Computed values

step in which adsorbed C2H2 and adsorbed O react to give adsorbed CHC and adsorbed OH on Ir(211) by r²SCAN+rVV10//rev-vdW-DF2 (remark: the same calculation in rev-vdW-DF2 missed its lab check) -> E_a relative to separately adsorbed reactants 2.06 eV
Hf(C2H4NO2)(OH)5²⁻ (aq), pentagonal bipyramidal, singlet, ligand bound by 1 amine N and 1 carboxyl O; ligand, in any protonation state: glycinate by B3LYP-D4/C-PCM with no outer waters -> d(O–H) of the most positively charged hydrogen 0.966 Å, vibrational zero-point energy 346.2 kJ mol⁻¹, Hf coordination number 7
vapor-phase reaction of the acetylacetonate complex Ir(acac) with CH3OH yielding IrH(CH3O)(acac), acac: acetylacetonate by ωB97X-D3(BJ) -> Hirshfeld charge of the iridium atom in the product 0.23 e
adsorbate-free Mo (110) facet, surface Mo atom (bonded to 10 Mo, and to O of the adsorbate; 0.1 Å above the adsorbate-free surface's top heavy atom; one of 3 alike) beside the adsorbed product of the step OH* → O* + H* (earlier: OH is adsorbed alone), coverage 0.89 per nm² by PBEsol ΔSCF on r²SCAN+rVV10 geometries (remark: the product may have lower forms) -> binding energy of the Mo 3d5/2 photoemission line (zero at the Fermi level, calibrated using one measured line) 227.97 eV, Mo 3d5/2 relative binding energy (substrate line set to zero) 0.08 eV
gaseous WSCl4, name: tetrachlorosulfidotungsten by ωB97M-V without VV10//ωB97X-D3(BJ) (remark: not checked against measurements) -> static isotropic electronic polarizability α_iso 18.3 Å3
beta-silicon nitride (P63/m), Y on the Si site (YSi), charge -1, no free-carrier scattering, 1e20 defects/cm³, averaged over directions by r²SCAN + T-matrix and Boltzmann transport (remark: this method missed its lab check on dopants that give free carriers; the defect's scattering is probably a little low; this method makes the pure crystal's conductivity far too high) -> excess thermal resistivity at 300 K 13 m K/kW
clean Si(001)-(2×1) surface, band of the twist of SiH2 bonded to Cl and Si (one mode per cell) at the reacting site after the step SiH3Cl(g) → SiH2Cl* + H* (at the two atoms of one dimer (bare Si and bare Si)), 2.4 nm² cell by rev-vdW-DF2 (remark: the product may have lower forms) -> wave number (harmonic) 649 cm⁻¹
free pair of neutral arsenic and iridium atoms, lowest electronic state found, head-on collision, by centre-of-mass energy by scalar-relativistic Hartree-Fock (remark: not checked against measurements) -> r_min at 1000 eV 0.677 Å, r_min at 3000 eV 0.501 Å
wurtzite GaN with B on 16.7% of the cation sites, stress-free, one quasi-random Ga40B8N48 cell, single domain by LDA (remark: not checked against measurements) -> piezoelectric stress coefficient e31 -0.28 C m⁻², piezoelectric stress coefficient e15 -0.26 C m⁻², piezoelectric modulus e31,f of a laterally clamped film 0.16 C m⁻²
AlN(0001) with 3 OH + 1 H2O per four top-layer Al atoms, one on each, etch step *Al + *OH + HF(g) + HF(g) → *Al-F + HF(g) + H2O(g) (HF turning OH into H2O, with a second HF as the proton's relay), 1.00 nm² cell by RPBE//r²SCAN+rVV10 (remark: not checked against measurements; a higher saddle may lie on the way; other bonds change too; the polar slab has an unscreened field; the saddle covers only a later part of the step; the surface is metastable, as it has a lower form) -> activation energy from the adsorbed state 0.95 eV, energy of the transition state with respect to the infinitely separated reactants 0.10 eV, ΔE_overall (maximum of later-state minus earlier-state energy, incl. desorption) 0.95 eV
alpha-quartz SiO2 (P3221), C on Si's site next to interstitial O, charge 0, C1 symmetry, local vibrational mode: the 3rd highest of 5, mainly a stretch of O-O, in a phonon gap by r2SCAN (remark: its lab check passed, but had no case like this) -> harmonic vibrational frequency shift on substituting ¹³C for the defect's ¹²C -4.2 cm⁻¹, harmonic wavenumber shift Δν on substituting ¹⁸O for ¹⁶O at the defect's oxygen site -22.7 cm⁻¹, harmonic mode shift Δν upon ¹⁸O labeling of one ¹⁶O site 1.45 Å away from the defect O -18.4 cm⁻¹
P21/c monoclinic phase of ZrO2 with Ce dopants occupying 12.5% of cation sites, clamped to the polar phase's (111) plane at +2% biaxial strain, in its own lowest orientation, one quasi-random Zr28Ce4O64 cell by r²SCAN+rVV10 -> average Bader charge per Ce atom 2.40 e, average Bader charge per Zr atom 2.68 e, average Bader charge per O atom -1.32 e
metathesis reaction NbCl5 + SiH2I2 → NbCl4I + SiH2ClI in the gas phase by ωB97M-V//ωB97X-D3(BJ) (remark: not checked against measurements) -> 298 K activation enthalpy for the singlet channel measured from the separated-reactant asymptote 65.9 kJ mol⁻¹
interstitial H near the interface of HfO2/SiO2 on Si(110), 2.7 Å into the amorphous SiO2 from interface 3, the second interface of SiO2 with HfO2, bonded to 1 O at charge +1, bonded to 1 Hf at charge -1 by HSE06 (remark: one site in one model; its depth differs with its charge) -> M_tot (spin) for charge state -1 0.00 μB, shortest bond length of the H atom, to Hf, charge state -1 1.838 Å, q_IAO(H), charge state -1 -0.33 e
EtSH adsorbed on bare amorphous InGaZnO4, coverage 0.86 per nm², intact by r²SCAN+rVV10 (remark: not checked against measurements; one small patch, and a learned potential made the glass; at best metastable, as a reacted form is lower in r2SCAN+rVV10) -> adsorption energy E_ads (negative = exothermic) -1.18 eV
electron-impact cracking of InHFCl gas to InHF⁺ + Cl + 2e⁻ by ωB97M-V//ωB97X-D3(BJ) (remark: not checked against measurements) -> thermochemical reaction threshold ΔE(0 K) 11.60 eV
amorphous HfO2 film surface with an areal OH density of 6.7/nm², dimethylbis(methylcyclopentadienyl)hafnium adsorbed on a full inhibitor layer of aniline (bound by aniline + OH* → C6H6N* + H2O; 4.2 per nm²), less one molecule per cell,, 1.19 nm² cell by r²SCAN+rVV10 (remark: one patch of a glass that a learned potential made) -> shortest H–C distance between the molecule and an inhibitor (H in the molecule, C in the inhibitor) 2.67 Å, precursor Hf height above the top non-hydrogen atom of the undisturbed layer 1.6 Å, q_Bader of the adsorbed molecule -0.01 e
reaction AlCl* + H* → Al* + HCl* on Al-terminated θ-CuAl2(001) by RPBE//rev-vdW-DF2 (remark: this method puts whole depositions too far uphill) -> reaction energy with each species adsorbed separately 1.00 eV
polar orthorhombic HfO2 (space group Pca2_1) with 6.25% of the cations replaced by Sc and 3.12% by W, stress-free, one quasi-random Hf29Sc2WO64 cell by r2SCAN (remark: not checked against measurements) -> bulk modulus K (VRH) 209 GPa, modulus of rigidity (Hill average) 114 GPa
zincblende Ge0.5Si0.5, La on the Ge site (LaGe), ordered model, charge -1, La relaxed off the site, like an interstitial beside a vacancy by HSE06 (remark: from a small supercell, whose images affect the defect strongly) -> distance r(La–Si) to the 2 nearest Si atoms adjacent to La or to its site before relaxation 2.83 Å, d(La–Si) for the 3rd closest Si neighboring La or its starting site 3.01 Å, minimum lanthanum–germanium separation within the combined coordination environment of La and its starting site 3.05 Å, distance r(La–Si) to the 4th nearest Si (counting atoms neighbouring La or its site before relaxation) 3.05 Å
the gas-phase reaction Al(OEt)3 → AlH(OEt)2 + MeCHO by CCSD(T)//PBE0-D3(BJ) (remark: not checked against measurements) -> reaction enthalpy change, ΔH_rxn (298 K) 187.5 kJ mol⁻¹
rutile TiO2 with 1 Al for Ti and 1 Ta for Ti in 8 formula units, lowest arrangement found, (101) film clamped to the lattice of SnO2, space group P1, the ideal rutile cell's axes, single domain at 0 K and fixed strain by LDA (remark: the same calculation in r2SCAN+rVV10 missed its lab check; for one orientation of the dopants; undoped rutile TiO2 comes out much too soft) -> secant permittivity along the film normal between ±1 MV/cm 86.8, induced polarization along the film normal at E = 1 MV/cm (stiffer bias polarity) 7.10 μC/cm², electrostatic energy density stored at 1 MV/cm in the dielectrically stiffer direction along the film normal 3.43 J/cm³
free pair of neutral niobium and barium atoms, lowest electronic state found, classical scattering by the repulsive part of the potential, by centre-of-mass energy by scalar-relativistic MP2 (remark: not checked against measurements; less sure, as one determinant describes the pair poorly) -> momentum-transfer cross section at 100 eV 5.64 Å², momentum-transfer cross section at 300 eV 3.59 Å², momentum-transfer cross section at 1000 eV 1.95 Å², momentum-transfer cross section at 3000 eV 1.05 Å²
the reaction SiF2* → SiF* + F* on Ni/Si-terminated NiSi(010) (axes b < a < c) by RPBE//rev-vdW-DF2 (remark: not checked against measurements) -> reaction energy with each species adsorbed separately -0.37 eV